1. AuPt<sub>2</sub>Sr<sub>4</sub>(10-11) (space group R-3m, no. 166), 8.8 Å thick film: DFT-r2SCAN E<sub>vac</sub> − E<sub>F</sub> 2.6 eV
2. Ta<sub>5</sub>Ti(100) (space group P2<sub>1</sub>/m, no. 11), 10.7 Å thick film: DFT-PBEsol E<sub>vac</sub> − E<sub>F</sub> 4.0 eV
3. Ni<sub>2</sub>CoSe<sub>4</sub>(001) (space group C2/m, no. 12), 10.6 Å thick film: DFT-HSE06 E<sub>vac</sub> − E<sub>F</sub> 5.3 eV
4. Ti2TaIr (space group P4/mmm), (110) surface, 6.5 Å film: DFT (LDA) E<sub>vac</sub> − E<sub>F</sub> 4.6 eV
5. Re<sub>4</sub>YSi<sub>2</sub>(001) (space group P4<sub>2</sub>/mnm, no. 136), 6.2 Å thick film: DFT-HSE06 E<sub>vac</sub> − E<sub>F</sub> 4.7 eV
6. HfNb2MoC4 (space group C2/m), (010) surface, 7.9 Å film: DFT-r2SCAN E<sub>vac</sub> − E<sub>F</sub> 3.7 eV
7. BiPdCa(110) (space group F-43m, no. 216), 7.1 Å thick film: optB88-vdW E<sub>vac</sub> − E<sub>F</sub> 3.5 eV
8. AgHf(001) (space group P4/nmm, no. 129), 13.1 Å thick film: DFT-HSE06 E<sub>vac</sub> − E<sub>F</sub> 4.3 eV
9. SnLu<sub>2</sub>Cl<sub>2</sub> (space group P-3m1, no. 164), free-standing 2D crystal, thickness of 2 layers: optB88-vdW E<sub>vac</sub> − E<sub>F</sub> 3.6 eV
10. Bi<sub>2</sub>Sn<sub>3</sub>PdSr<sub>3</sub>(10-10) (space group P-62m, no. 189), 21.2 Å thick film: WC E<sub>vac</sub> − E<sub>F</sub> 2.5 eV
11. RuCrNbTa(110) (space group P4mm, no. 99), 10.9 Å thick film: MS-PBEl (remark: doubtful: the cells may be in different spin or electronic states, so their differences needn't come from the stated change) E<sub>vac</sub> − E<sub>F</sub> 4.5 eV
12. CoRuNb, (11-20) thin film, ~8 Å thick, outermost Co replaced by Al: DFT-PBEsol E<sub>vac</sub> − E<sub>F</sub> 4.3 eV
13. RhPdZnGa (space group F-43m), (110) surface, 8.5 Å film: vdW-DF3-opt1 E<sub>vac</sub> − E<sub>F</sub> 5.1 eV
14. AgSb<sub>2</sub>Te<sub>4</sub> (space group R-3m, no. 166), free-standing 2D crystal, number of layers: 1: PBEsol+D3(BJ) E<sub>vac</sub> − E<sub>F</sub> 4.8 eV
15. ruthenium monosulfide (RuS) (space group P4/nmm, no. 129), free-standing 2D crystal, thickness of 2 layers: DFT (LDA) E<sub>vac</sub> − E<sub>F</sub> 5.0 eV
16. PdCo<sub>4</sub>(10-11) (space group R-3m, no. 166), 6.6 Å thick film: DFT-PBEsol E<sub>vac</sub> − E<sub>F</sub> 4.8 eV
17. Ir<sub>2</sub>Sc<sub>4</sub>Si(0001) (space group R-3m, no. 166), 14.6 Å thick film: DFT-PBEsol E<sub>vac</sub> − E<sub>F</sub> 2.7 eV
18. Zn<sub>2</sub>PtY<sub>3</sub>(10-10) (space group P-3m1, no. 164), 8.5 Å thick film: DFT-PBEsol E<sub>vac</sub> − E<sub>F</sub> 3.5 eV
19. AlRu<sub>4</sub>Ta<sub>2</sub>Ti(11-20) (space group R-3m, no. 166), 6.5 Å thick film: DFT-HSE06 E<sub>vac</sub> − E<sub>F</sub> 4.7 eV
20. Sc<sub>2</sub>Y<sub>3</sub>(001) (space group C2/c, no. 15), 4.1 Å thick film: DFT (LDA) E<sub>vac</sub> − E<sub>F</sub> 3.2 eV
21. AgPt(110) (space group P4/nmm, no. 129), 3.9 Å thick film: DFT-PBEsol E<sub>vac</sub> − E<sub>F</sub> 5.3 eV
22. YLa<sub>4</sub>Mg<sub>3</sub>(110) (space group P4/mmm, no. 123), 13.6 Å thick film: r2SCAN+SOC E<sub>vac</sub> − E<sub>F</sub> 3.0 eV
23. Ti2CO (space group I41/amd), (110) surface, 6.0 Å film: DFT-HSE06 E<sub>vac</sub> − E<sub>F</sub> 3.2 eV
24. Au<sub>3</sub>Sc(100) (space group Pmmn, no. 59), 9.6 Å thick film: DFT-r2SCAN E<sub>vac</sub> − E<sub>F</sub> 4.5 eV